{"formula": "InGaZnO4 with an amorphous structure", "case": "In atom (bonded to 5 O; 2.57 Å from the defect) at interstitial H (charge +1; as a hydroxyl; nearest metals Ga at 2.4 Å, In at 2.6 Å, Ga at 2.8 Å, Ga at 2.9 Å and Zn at 3.0 Å)", "xc": "r2SCAN", "remark": "such values missed their lab check, which had only other elements; a learned potential made the glass; includes a lasting rearrangement of the glass", "quadrupole coupling constant C_Q of ¹¹⁵In [MHz]": -278, "asymmetry parameter of the nuclear quadrupole interaction": 0.57}
{"formula": "gaseous AlPhCl2⁺", "case": "doublet, cation of: dichloro(phenyl)aluminium", "xc": "ωB97X-D3(BJ)", "distance from the aluminum centre to a ligand carbon atom [Å]": 1.966, "distance from the aluminum centre to a ligand chlorine atom [Å]": 2.056, "θ(C–Al–Cl) [deg]": 116, "θ(Cl–Al–Cl) [deg]": 128}
{"formula": "Ni2TiIn", "sg": "Fm-3m", "case": "r2SCAN structure", "xc": "HSE06 + Boltzmann transport with a constant mean free path", "remark": "not checked against measurements; the lattice has imaginary phonons at 295 K in one or more functionals", "[ρ(B) − ρ(0)]/ρ(0) (orbital, B ⊥ J, mean of three axes, Bλ = 100 T nm) [%]": 1.6, "[ρ(B) − ρ(0)]/ρ(0) (orbital, B ⊥ J, mean of three axes, Bλ = 1000 T nm) [%]": 38, "orbital magnetoresistance with field parallel to current (average of three axes, B times mean free path = 100 T nm) [%]": 1.0, "orbital magnetoresistance with field parallel to current (average of three axes, B times mean free path = 1000 T nm) [%]": 15}
{"formula": "the reaction Mo(N(CH3)2)4* + H* → Mo(N(CH3)2)3* + HN(CH3)2* on Si-terminated tetragonal MoSi2(112)", "xc": "r2SCAN+rVV10//rev-vdW-DF2", "remark": "this method puts whole depositions too far uphill", "ΔE of reaction with adsorbates at infinite separation [eV]": -3.77}
{"formula": "the gas-phase reaction Hf(N(CH3)2)4 + cyclo[NHSiH2NHSiH2] → Hf(NHSiH2NHSiH2N(CH3)2)(N(CH3)2)3", "case": "second reactant: a molecular model of a silazane ring of two Si; surface modeled: silicon nitride", "xc": "PBE0-D3(BJ)//ωB97X-D3(BJ)", "remark": "not checked against measurements; the new group bends back onto the metal, which a surface may not allow; a structure keeps a stray imaginary mode; the bond is only partly broken in the product", "ΔH of reaction at 298 K [kJ/mol]": -130.8}
{"formula": "elementary step *MoI → *Mo + *I on Mo(111)", "xc": "rev-vdW-DF2", "remark": "this method missed its lab check", "activation barrier relative to the adsorbed reactant [eV]": 0.23}
{"formula": "reaction Ir(MeCp)(cod)* → Ir(cyclo[C(CH2)CHCHCHCH])(cod)* + H* on Ir(111)", "case": "cod: 1,5-cyclooctadiene", "xc": "harmonic transition-state theory on RPBE//rev-vdW-DF2", "log10 kb (s⁻¹ per site, unit coverages) at 300 °C": -3.7, "base-10 logarithm of the reactive sticking coefficient at 300 °C": -13.9}
{"formula": "Tc + La system (two neutral atoms in free space)", "case": "collision treated classically, repulsive wall only, lowest state found, as a function of relative translational energy", "xc": "scalar-relativistic MP2", "remark": "not checked against measurements; far from CCSD(T), as second order isn't enough", "momentum transfer cross-section σmt at a collision energy of 100 eV [Å²]": 5.02, "momentum transfer cross-section σmt at a collision energy of 300 eV [Å²]": 3.42}
{"formula": "pristine Ru(0001)", "case": "C atom (bonded to H, O and 2 C) of intact adsorbed AlMe2(OiPr), coverage 0.99 × 10¹⁴ cm⁻²", "xc": "PBEsol ΔSCF on r2SCAN+rVV10 geometries", "remark": "not checked against measurements; at best metastable, as a reacted form is lower", "core-level C 1s binding-energy shift (relative to C bonded to H, O and 2 C in gaseous AlMe2(OiPr), after adding the adsorbate-free surface's work function) [eV]": -0.71}
{"formula": "an O vacancy near the interface of SiO2 on Si(001) (model 2)", "case": "0.3 Å into the amorphous SiO2 from interface 1, total charge 0, reaction: Si-Si + H2O → Si-OH + H-Si", "xc": "r2SCAN", "remark": "one path at one site in one model; the bonds that change differ from those named; not checked against measurements", "Ea (forward) [eV]": 0.21, "energy of the transition state relative to the final state [eV]": 1.85, "reaction energy [eV]": -1.64}
{"formula": "reaction of the HF2⁻ anion with Si(OSiH3)(OH)2–OSiH3 (model compound for SiO2) that cleaves the Si–O linkage in water", "case": "3 added explicit waters, c(etchant) = 1 mol/L, along the associative path", "xc": "ωB97M-V/C-PCM//B3LYP-D4", "remark": "this method missed its lab check; in ωB97M-V/SMD it lies below a neighboring minimum, so is no barrier from that side; the vibrations don't confirm a saddle", "free energy of the hydrogen-transfer transition state TS2 with respect to the isolated reactants at 25 °C [kJ/mol]": 36.6}
{"formula": "gas-phase dissociative ionization e⁻ + Mo(EtCp)(CO)2 → Mo(CO)2⁺ + EtCp + 2 e⁻", "xc": "PBE0-D3(BJ)//ωB97X-D3(BJ)", "remark": "not checked against measurements", "thermochemical threshold at 0 K [eV]": 11.39}
{"formula": "aqueous conversion of [Sn(C2H8N2)(H2O)2]²⁺ (distorted seesaw, singlet, ligand bound by 2 amine N) to [Sn(C2H9N2)(OH)(H2O)2]²⁺ (seesaw, singlet, ligand bound by 1 amine N, protonated at amine N)", "case": "balanced by liquid water; ligand, in any protonation state: ethylenediamine", "xc": "LC-ωPBE-D3(BJ)/SMD//B3LYP-D4 with no outer waters", "remark": "not checked against measurements", "standard Gibbs energy change (ΔG°, 25 °C) [kJ/mol]": 15.2}
{"formula": "surface reaction cyclo[CH2CH2CH2CH2CH2](ads) → cyclo[CH2CH2CH2CH2CH](ads) + H(ads) on CoAl(110) with mixed Al/Co termination", "xc": "rev-vdW-DF2", "remark": "not checked against measurements", "ΔE of reaction with adsorbates at infinite separation [eV]": -0.11}
{"formula": "bare Cu(111) surface", "case": "reaction HfCl4 → HfCl3* + Cl* at a full inhibitor layer of diethyl sulfide (bound by Et2S → C4H9S* + ½ H2; 2.7 per nm²), less one molecule per cell,, simulation cell cross-section 1.48 nm²", "xc": "rev-vdW-DF2//r2SCAN+rVV10", "remark": "not checked against measurements; the inhibitors move aside, over an unknown barrier", "transition-state energy relative to the separated reactants [eV]": -0.88, "barrier height measured from the adsorbed state [eV]": 0.22, "inhibitor-induced shift in transition-state energy (inhibited minus uninhibited surface, each at its best site) [eV]": -0.24, "reaction energy to the adsorbed products, relative to the separated reactants [eV]": -0.96}
{"formula": "otherwise hydrogen-terminated Si(001)-2×1 surface", "case": "reaction SnCl2(g) → SnCl2* (addition to dangling bonds; the Sn atom bridges the two sites) at the two atoms of one dimer (bare Si and bare Si), slab area 2.36 nm² per cell", "xc": "r2SCAN+rVV10", "remark": "this method missed its lab check on barriers; no saddle was found; the barrier from the intact adsorbed state is unknown", "activation barrier (from the start of the path) [eV]": 0.00}
{"formula": "splitting of the silicon–bromine bond of SiH2(SiH3)–Br (a cluster mimicking silicon etched with a halogen) by HF2⁻ in water", "case": "3 added explicit waters, c(etchant) = 1 mol/L, along the associative path", "xc": "DLPNO-CCSD(T)/CBS//B3LYP-D4 plus ωB97M-V/SMD solvation", "remark": "this method missed its lab check", "Gibbs free energy of the reactant complex relative to the separated reactants at 25 °C [kJ/mol]": 35.0, "Gibbs free energy change for forming the intermediate adduct from the separated reactants at 25 °C [kJ/mol]": -25.4, "Gibbs energy of the second transition state relative to the separated reactants (Si-O forms and Si-Br breaks, 25 °C) [kJ/mol]": -5.2, "Gibbs free energy change from the separated reactants to the product complex at 25 °C [kJ/mol]": -37.7}
{"formula": "cubic indium sesquioxide", "case": "vanadium replacing In, In site, CN = 6 (O), d_avg = 2.19 Å, M = 0 μB (q = +2), 1 μB (q = +1)", "xc": "DD-r2SCAN", "remark": "such values missed their lab check", "photon energy of vertical emission on electron capture at charge +2, if radiative [eV]": 0.49, "E_opt (vertical), electron photoionization to the conduction band from charge +1 [eV]": 2.77}
{"formula": "amorphous SiO2 surface carrying 4.1 × 10¹⁴ OH/cm²", "case": "band of the rock of CH3 bonded to N (mixed with the bend of OH bonded to Si; umbrella of CH3 bonded to Si; the higher in wavenumber of 2 such; 2 modes per cell) at the reacting site after the step O-H* + SiMe3(NMe2) → O-SiMe2(NMe2)* + CH4, supercell cross-section 1.5 nm²", "xc": "PBEsol", "remark": "not checked against measurements; one small patch, and a learned potential made the glass; the product may have lower forms", "out-of-plane IR intensity per cell [km/mol]": 95}
{"formula": "non-crystalline Al2O3 with 7.2 surface OH groups per square nanometer", "case": "reaction SiCl4 → SiCl3* + Cl*, simulation cell cross-section 1.11 nm²", "xc": "HSE06-D3(BJ)//r2SCAN+rVV10", "remark": "r2SCAN+rVV10 missed its lab check on barriers; a higher saddle may lie on the way; includes a surface proton's move; one patch of a glass that a learned potential made; other bonds change too; the slab has a lower form", "barrier height measured from the adsorbed state [eV]": 0.23}
{"formula": "non-crystalline HfO2 with 6.7 surface OH groups per square nanometer", "case": "reaction HfI4 → HfI3* + I*, simulation cell cross-section 1.19 nm²", "xc": "rev-vdW-DF2//r2SCAN+rVV10", "remark": "not checked against measurements; one patch of a glass that a learned potential made", "reaction energy to the adsorbed products, relative to the separated reactants [eV]": -2.04}
{"formula": "polar o-ZrO2 with 3.12% of the cations replaced by Ni and 1.56% of the O sites left vacant as compensation", "case": "stress-free, single Zr31NiO63 special quasirandom structure, collective polarization reversal through the Pbcm intermediate with oxygen crossing the cation planes", "xc": "PBEsol", "remark": "the same calculation in r2SCAN+rVV10 missed its lab check; real films switch at far lower fields", "intrinsic switching field from the maximum slope of the energy path, forward [MV/cm]": 14.0, "intrinsic coercive field from the maximum slope of the switching path, backward [MV/cm]": 14.0}
{"formula": "Cl⁻ production by DEA to gas-phase InCl(NH2) with In(NH2) as the neutral fragment", "xc": "r2SCAN-D4//ωB97X-D3(BJ)", "remark": "not checked against measurements", "thermochemical threshold at 0 K [eV]": -1.10}
{"formula": "aqueous-phase oxidation of Si(OH)3-GeH3 (a model cluster for SiGe) with H2O2 at the Si-Ge bond", "case": "3 additional explicit water molecules, 1 M etchant, stepwise oxidation", "xc": "ωB97M-V/SMD//B3LYP-D4", "remark": "this method missed its lab check; ωB97M-V's barriers for Ge and SiGe are far above those from measured etch rates", "Gibbs free energy barrier at 25 °C (largest rise from the reactants or any preceding minimum) [kJ/mol]": 95.9, "base-10 logarithm of the per-bond Eyring rate in s⁻¹ at 25 °C and an etchant concentration of 1 mol L⁻¹": -4.0, "log k2 (Eyring, per bond, k2 in M⁻¹ s⁻¹, 25 °C, infinite dilution)": -4.0}
{"formula": "LaOs2Si2", "sg": "I4/mmm", "xc": "r2SCAN + spin-orbit coupling", "remark": "not checked against measurements", "electron-phonon mass enhancement parameter λ": 0.288, "λtr (∥ a)": 0.300, "transport electron-phonon coupling constant λtr along c": 0.315, "Allen-Dynes logarithmic average phonon frequency [meV]": 17.2}
{"formula": "first-order saddle point on the gas-phase ligand-exchange pathway from TaF5 + SiH2Cl2 to TaHF4 + SiHCl2F", "case": "along the singlet reaction coordinate", "xc": "ωB97X-D3(BJ)", "interatomic distance R(Si-F) of the incipient bond [Å]": 1.82, "Mayer bond index for the forming Si-F bond": 0.60}
{"formula": "Ni2CaSi", "sg": "P63/mmc", "xc": "LAK", "remark": "not checked against measurements", "ballistic conductance per unit area across the (0001) plane [×10¹⁵ S/m²]": 0.332, "ballistic conductance per unit area across the (10-10) plane [×10¹⁵ S/m²]": 0.887, "ballistic conductance per unit area across the (11-20) plane [×10¹⁵ S/m²]": 0.880, "ballistic conductance per unit area across the (10-11) plane [×10¹⁵ S/m²]": 0.846, "⟨G/A⟩ in the ballistic limit, averaged over all plane normals [×10¹⁵ S/m²]": 0.735}
{"formula": "MoO2(HBr)(NH)Br adsorbed on the Mo/N-terminated (001) surface of β-Mo2N", "xc": "rev-vdW-DF2", "remark": "some starts fell apart, so it may be short-lived", "shortest Mo_ads–Mo_surf distance [Å]": 2.67, "minimum adsorbate–surface Br–Mo distance [Å]": 2.59, "minimum adsorbate–surface N–Mo distance [Å]": 2.01, "minimum adsorbate–surface O–Mo distance [Å]": 1.94, "r_max(Mo–Br), adsorbate-internal bonds [Å]": 3.01, "d(Br–H) in the adsorbate [Å]": 1.47}
{"formula": "O + Tl system (two neutral atoms in free space)", "case": "head-on approach along the lowest potential curve found, at the stated c.m. energy", "xc": "scalar-relativistic r2SCAN", "remark": "not checked against measurements; lacks spin-orbit coupling, which matters here", "r_min at 1 eV [Å]": 1.534, "r_min at 3 eV [Å]": 1.476, "r_min at 10 eV [Å]": 1.348, "r_min at 30 eV [Å]": 1.174, "r_min at 100 eV [Å]": 0.937, "r_min at 300 eV [Å]": 0.716}
{"formula": "β-gallia", "sg": "C2/m", "case": "complex formed by Si replacing Ga and an interstitial H atom, charge 0, on the Ga site with 4 O at 1.84 to 1.87 Å, atom: Si with 1 H at 1.55 Å and 4 O at 1.70 to 1.75 Å, part of the defect", "xc": "r2SCAN ΔSCF", "remark": "such values missed their lab check; the frozen core may make Si's shifts 10 to 20% too large", "Si 2p core-level shift with respect to Si_Ga in the +1 charge state [eV]": -0.88, "initial-state Si 2p binding-energy shift with respect to the Si_Ga defect with charge +1 [eV]": -0.60, "final-state contribution to the Si 2p core-level shift relative to Si on the Ga site in charge state +1 [eV]": -0.28}
{"formula": "polar o-HfO2 with 6.25% of the cations replaced by Al and 1.56% of the O sites left vacant as compensation", "case": "(001) film, equibiaxial strain -2%, one SQS realization (Hf30Al2O63), lowest unconstrained path found for polarization switching in 32 f.u.", "xc": "PBEsol", "remark": "not checked against measurements; the path passes a structure below both polar states", "ΔEsw (switching barrier) [meV per formula unit]": 34.4}
{"formula": "PtAl", "sg": "P213", "case": "free-standing 0.46 nm diameter [110] nanowire, 8 atoms per repeat, as Al4Pt4, 300 K, current along the wire", "xc": "PBEsol + non-self-consistent spin-orbit coupling on rescaled r2SCAN geometries", "remark": "not checked against measurements; partly reconstructed from the ideal cut", "ballistic conductance G with a rigid -0.2 eV shift of the Fermi level [G₀]": 2.69, "ballistic conductance G with a rigid -0.1 eV shift of the Fermi level [G₀]": 1.15, "ballistic conductance G with a rigid +0.1 eV shift of the Fermi level [G₀]": 0.742, "ballistic conductance G with a rigid +0.2 eV shift of the Fermi level [G₀]": 1.18}